Relaxed structures from a DFT study of O on N's site next to a vacancy of N in AlN (P63mc)

They can include metastable forms, forms that only their symmetry keeps from distorting, and reference structures, such as a clean host or a free molecule. Many lattices were held, and may come from another functional. Learned potentials proposed many of the starting structures, and made any amorphous part.

A supercell with the defect (36 Al, 34 N and 1 O atoms, charge -2), relaxed in r2SCAN:
71
Lattice="-7.7678 -2.6908 -4.9789 7.7678 2.6908 -4.9789 4.6607 -8.0725 4.9789" pbc="T T T"
N -1.488 -0.764 -8.059
N 1.521 -0.885 -8.037
Al -0.05 -1.825 -7.467
N 1.548 -4.494 -5.569
N 4.66 -4.484 -5.557
N 3.089 -1.8 -5.65
N 4.655 0.909 -5.649
N -0.007 -1.803 -5.548
N -3.11 -1.699 -5.495
O -1.442 -4.556 -5.247
Al -3.098 -3.598 -5.231
Al 1.559 -6.282 -4.964
Al 4.665 -6.268 -4.951
Al 3.113 -3.568 -4.97
Al -1.544 -0.87 -4.957
Al 1.583 -0.913 -4.979
Al 4.669 -0.905 -4.954
Al 6.193 1.777 -4.962
Al 0.048 -3.575 -4.944
N -3.108 -3.597 -3.188
N -4.662 -6.316 -3.065
N -1.543 -6.337 -3.06
N 1.529 -6.3 -3.066
N 7.748 -6.259 -3.061
N 4.684 -6.216 -3.054
N 3.03 -3.702 -3.087
N 0.009 -3.58 -3.068
N 6.238 -3.527 -3.082
N -1.515 -0.89 -3.069
N 1.626 -0.933 -3.071
N 7.753 -0.916 -3.085
Al 5.768 -1.526 -2.744
Al -4.659 -4.481 -2.56
Al -1.571 -4.491 -2.56
Al -3.103 -1.813 -2.559
Al -3.108 -7.195 -2.466
Al 0.016 -7.236 -2.468
Al 6.204 -7.167 -2.474
Al 3.13 -7.107 -2.472
Al 1.512 -4.521 -2.46
Al 7.748 -4.452 -2.485
Al 4.676 -4.386 -2.491
Al 3.255 -1.905 -2.47
Al 0.04 -1.795 -2.474
Al 9.28 -1.799 -2.491
Al 4.844 0.821 -2.465
N -1.535 -4.499 -0.688
N -1.557 -9.87 -0.576
N -0.011 -7.174 -0.578
N 6.215 -7.176 -0.57
N 3.122 -7.142 -0.569
N 1.533 -4.508 -0.57
N 4.668 -4.461 -0.571
N 7.773 -4.492 -0.576
N 10.88 -4.478 -0.577
N -0.02 -1.794 -0.586
N 3.018 -1.836 -0.52
Al -0.012 -8.953 0.029
Al 1.543 -6.289 0.022
Al 4.676 -6.266 0.018
Al 7.8 -6.309 0.003
Al -1.562 -6.241 0.01
Al -0.039 -3.594 0.013
Al 3.078 -3.603 0.026
Al 6.232 -3.641 0.044
Al 1.52 -0.905 0.032
N 1.568 -6.294 1.918
N 4.693 -6.301 1.918
N 7.837 -6.345 1.91
Al 3.123 -7.182 2.51
Al 6.271 -7.218 2.499

A supercell with the defect (36 Al, 34 N and 1 O atoms, charge -2), relaxed in HSE06:
71
Lattice="-7.7678 -2.6908 -4.9789 7.7678 2.6908 -4.9789 4.6607 -8.0725 4.9789" pbc="T T T"
N -1.486 -0.762 -8.058
N 1.523 -0.884 -8.037
Al -0.048 -1.824 -7.468
N 3.089 -1.801 -5.651
N 4.655 0.909 -5.65
N 1.548 -4.495 -5.569
N 4.66 -4.485 -5.557
N -0.006 -1.803 -5.548
N -3.111 -1.701 -5.493
O -1.444 -4.555 -5.241
Al -3.1 -3.597 -5.218
Al 1.559 -6.282 -4.964
Al 4.665 -6.269 -4.952
Al 3.113 -3.568 -4.97
Al -1.544 -0.871 -4.958
Al 1.584 -0.913 -4.979
Al 4.67 -0.906 -4.959
Al 6.193 1.776 -4.962
Al 0.048 -3.575 -4.945
N -3.109 -3.597 -3.186
N -4.661 -6.317 -3.065
N -1.543 -6.339 -3.06
N 1.528 -6.301 -3.066
N 7.747 -6.259 -3.061
N 4.685 -6.216 -3.054
N 3.031 -3.704 -3.085
N 0.01 -3.579 -3.069
N 6.236 -3.524 -3.081
N -1.515 -0.891 -3.069
N 1.626 -0.934 -3.07
N 7.754 -0.915 -3.085
Al 5.767 -1.522 -2.744
Al -4.66 -4.482 -2.56
Al -1.57 -4.492 -2.563
Al -3.103 -1.812 -2.559
Al -3.107 -7.196 -2.466
Al 0.015 -7.237 -2.467
Al 6.205 -7.167 -2.473
Al 3.131 -7.105 -2.473
Al 1.512 -4.521 -2.46
Al 7.747 -4.451 -2.486
Al 4.677 -4.389 -2.492
Al 3.25 -1.908 -2.47
Al 0.04 -1.795 -2.475
Al 9.281 -1.798 -2.492
Al 4.846 0.826 -2.464
N -1.534 -4.5 -0.693
N -1.557 -9.87 -0.576
N -0.012 -7.174 -0.577
N 6.216 -7.176 -0.569
N 3.121 -7.142 -0.568
N 1.533 -4.508 -0.569
N 4.668 -4.462 -0.572
N 7.772 -4.492 -0.576
N 10.88 -4.478 -0.576
N -0.02 -1.794 -0.586
N 3.019 -1.835 -0.518
Al -0.013 -8.953 0.03
Al 1.542 -6.289 0.022
Al 4.676 -6.266 0.018
Al 7.801 -6.309 0.002
Al -1.563 -6.239 0.01
Al -0.04 -3.594 0.013
Al 3.078 -3.604 0.025
Al 6.231 -3.641 0.044
Al 1.52 -0.905 0.033
N 1.568 -6.294 1.918
N 4.694 -6.302 1.919
N 7.838 -6.346 1.91
Al 3.123 -7.183 2.51
Al 6.272 -7.219 2.499

A supercell with the defect (36 Al, 34 N and 1 O atoms, charge -2), relaxed in PBEsol:
71
Lattice="-7.7678 -2.6908 -4.9789 7.7678 2.6908 -4.9789 4.6607 -8.0725 4.9789" pbc="T T T"
N -1.49 -0.762 -8.057
N 1.518 -0.885 -8.037
Al -0.052 -1.824 -7.467
N 3.092 -1.797 -5.655
N 4.653 0.904 -5.654
N 1.554 -4.494 -5.568
N 4.661 -4.484 -5.555
N -0.005 -1.8 -5.548
N -3.113 -1.702 -5.5
O -1.441 -4.556 -5.277
Al -3.102 -3.595 -5.217
Al 1.561 -6.282 -4.963
Al 4.664 -6.269 -4.951
Al 3.116 -3.562 -4.968
Al -1.545 -0.87 -4.962
Al 1.585 -0.912 -4.98
Al 6.189 1.771 -4.96
Al 0.052 -3.573 -4.95
Al 4.665 -0.903 -4.935
N -3.108 -3.599 -3.199
N -4.661 -6.316 -3.067
N -1.544 -6.335 -3.061
N 1.526 -6.3 -3.065
N 7.745 -6.259 -3.062
N 4.685 -6.21 -3.053
N 3.028 -3.698 -3.083
N 0.004 -3.581 -3.071
N 6.241 -3.514 -3.072
N -1.514 -0.892 -3.071
N 1.628 -0.935 -3.07
N 7.747 -0.923 -3.075
Al 5.803 -1.538 -2.716
Al -4.66 -4.48 -2.565
Al -1.574 -4.491 -2.557
Al -3.103 -1.814 -2.564
Al -3.107 -7.196 -2.466
Al 0.014 -7.239 -2.468
Al 6.202 -7.167 -2.473
Al 3.129 -7.102 -2.472
Al 1.507 -4.52 -2.459
Al 7.751 -4.454 -2.484
Al 4.675 -4.383 -2.49
Al 3.262 -1.894 -2.479
Al 0.041 -1.796 -2.476
Al 9.286 -1.8 -2.49
Al 4.843 0.809 -2.474
N -1.543 -4.495 -0.684
N -1.559 -9.87 -0.576
N -0.016 -7.171 -0.576
N 6.214 -7.175 -0.569
N 3.119 -7.14 -0.568
N 1.527 -4.507 -0.567
N 4.666 -4.462 -0.572
N 7.775 -4.495 -0.575
N 10.88 -4.482 -0.574
N -0.021 -1.796 -0.586
N 3.02 -1.832 -0.524
Al -0.016 -8.952 0.027
Al 1.54 -6.289 0.023
Al 4.674 -6.265 0.019
Al 7.801 -6.311 0.002
Al -1.567 -6.236 0.014
Al -0.044 -3.593 0.017
Al 3.075 -3.602 0.021
Al 6.232 -3.644 0.04
Al 1.518 -0.904 0.031
N 7.84 -6.35 1.91
N 1.57 -6.295 1.92
N 4.694 -6.302 1.92
Al 3.125 -7.185 2.511
Al 6.271 -7.219 2.498

A supercell with the defect (36 Al, 34 N and 1 O atoms, charge -2), relaxed in RPBE:
71
Lattice="-7.7678 -2.6908 -4.9789 7.7678 2.6908 -4.9789 4.6607 -8.0725 4.9789" pbc="T T T"
N -1.492 -0.763 -8.056
N 1.518 -0.886 -8.037
Al -0.053 -1.825 -7.467
N 3.093 -1.795 -5.654
N 4.653 0.902 -5.653
N 1.556 -4.494 -5.568
N 4.661 -4.484 -5.554
N -0.005 -1.799 -5.548
N -3.114 -1.7 -5.502
O -1.437 -4.558 -5.296
Al -3.103 -3.594 -5.229
Al 1.561 -6.282 -4.962
Al 4.664 -6.269 -4.951
Al 0.054 -3.573 -4.951
Al 3.118 -3.56 -4.967
Al -1.546 -0.87 -4.963
Al 1.585 -0.911 -4.98
Al 6.188 1.769 -4.96
Al 4.663 -0.902 -4.923
N -3.107 -3.6 -3.204
N -4.662 -6.315 -3.067
N -1.543 -6.333 -3.062
N 1.526 -6.3 -3.064
N 7.747 -6.26 -3.061
N 4.685 -6.21 -3.052
N 3.027 -3.697 -3.082
N 0.002 -3.582 -3.072
N 6.243 -3.514 -3.068
N -1.514 -0.893 -3.071
N 1.631 -0.935 -3.071
N 7.745 -0.925 -3.071
Al 5.797 -1.538 -2.713
Al -4.658 -4.479 -2.565
Al -1.576 -4.49 -2.554
Al -3.102 -1.817 -2.565
Al -3.107 -7.195 -2.466
Al 0.014 -7.239 -2.468
Al 6.202 -7.167 -2.474
Al 3.129 -7.102 -2.472
Al 1.506 -4.519 -2.457
Al 7.752 -4.456 -2.483
Al 4.674 -4.381 -2.49
Al 3.27 -1.89 -2.484
Al 0.042 -1.796 -2.477
Al 9.286 -1.8 -2.489
Al 4.842 0.801 -2.478
N -1.545 -4.493 -0.68
N -1.559 -9.87 -0.576
N -0.018 -7.171 -0.575
N 6.213 -7.174 -0.569
N 3.119 -7.139 -0.568
N 1.526 -4.506 -0.565
N 4.665 -4.461 -0.572
N 7.776 -4.496 -0.575
N 10.88 -4.482 -0.574
N -0.021 -1.796 -0.586
N 3.019 -1.831 -0.527
Al -0.016 -8.953 0.027
Al 1.539 -6.289 0.024
Al 4.674 -6.265 0.019
Al 7.801 -6.312 0.002
Al -1.568 -6.235 0.018
Al -0.047 -3.592 0.021
Al 3.075 -3.6 0.02
Al 6.232 -3.645 0.038
Al 1.517 -0.904 0.03
N 7.84 -6.351 1.91
N 1.57 -6.296 1.921
N 4.695 -6.302 1.921
Al 3.125 -7.185 2.511
Al 6.271 -7.219 2.498
